DFT results

At the PBEsol level, the (11-20) Ga2Al3P2As3 surface (R3m) (4.0 Å thick film) shows a surface energy γ of 0.66 J/m^2.